Within PBEsol, a Co_Ca center in CaCu₂O₃ (Pmmn, #59) (substitution level 1/8) is found to have a density of states within about 0.4 eV of the Fermi level of 0.319 states/eV per atom, a spin polarisation near the Fermi level of -7.52 % and a largest spin moment on one atom of 2.423 μB.

Ta₃VN₃ (Fmm2, #42) was studied in r2SCAN, where its density of states within about 0.4 eV of the Fermi level equals 0.455 states/eV per atom and its energy of mixing from V4N3 and Ta4N3 in the I4/mmm structure equals 1.984 meV/atom.

Pd₈Au₃ (C2/m, #12) was studied in HSE06, where its density of states within about 0.4 eV of the Fermi level equals 1.015 states/eV per atom.

Within PBEsol, Zr₆Al₂InN₃ (Cmcm, #63) is found to have a density of states within about 0.4 eV of the Fermi level of 0.382 states/eV per atom and an energy of mixing from Zr2InN and Zr2AlN in the P63/mmc structure of 4.801 meV/atom.

ZrPdGe (Cmc2₁, #36) was studied in N12, where its density of states within about 0.4 eV of the Fermi level equals 0.300 states/eV per atom.

A neutral V_F center (6-fold site) in Rb₂PdF₅ (P4/mmm, #123) (periodic cell with 32 atoms) was studied in rev-vdW-DF2, where its density of states within about 0.4 eV of the Fermi level equals 0.097 states/eV per atom.

Within r2SCAN, a neutral Cl_Br center (site 2 of 2) in Cs₂IrClBr₅ (I4mm, #107) (periodic cell with 36 atoms) (remark: doubtful: the cells may be in different spin or electronic states, so their differences needn't come from the stated change) is found to have a density of states within about 0.4 eV of the Fermi level of 0.516 states/eV per atom.

Within r2SCAN, a neutral V_Ir center in BaIr (P6₃/mmc, #194) (periodic cell with 32 atoms) (remark: doubtful) is found to have a density of states within about 0.4 eV of the Fermi level of 0.670 states/eV per atom.

Within optB88-vdW, a neutral Sc_Pt center in Sc₄Pt₂AgZn (R-3m, #166) (periodic cell with 32 atoms) is found to have a density of states within about 0.4 eV of the Fermi level of 0.853 states/eV per atom.

Within LDA, UReB3 (P63/mmc) is found to have a density of states within about 0.4 eV of the Fermi level of 0.715 states/eV per atom.

CaNi₄Sb₂ (P4₂/mnm, #136) was studied in r2SCAN-L, where its density of states within about 0.4 eV of the Fermi level equals 0.887 states/eV per atom.

A C_N center in marcasite-type ruthenium dinitride (6.25% C doping) was studied in PBEsol, where its density of states within about 0.4 eV of the Fermi level equals 0.477 states/eV per atom.

Within HSE06, a neutral V_Mo center in Ti₃WMo₂B₄ (Amm2, #38) (periodic cell with 30 atoms) is found to have a density of states within about 0.4 eV of the Fermi level of 0.316 states/eV per atom.

Within TPSS, TiNi₂Si₆ (C2/m, #12) is found to have a density of states within about 0.4 eV of the Fermi level of 0.421 states/eV per atom.

Within HSE12, a neutral Agᵢ center in NiAuAgIn₂ (P3m1, #156) (periodic cell with 30 atoms) is found to have a density of states within about 0.4 eV of the Fermi level of 0.363 states/eV per atom.

Fe₂Co₂PtNi₇ (P4/mmm, #123) was studied in PBEsol, where its density of states within about 0.4 eV of the Fermi level equals 1.128 states/eV per atom, its spin polarisation near the Fermi level equals -41.98 % and its largest spin moment on one atom equals 2.752 μB.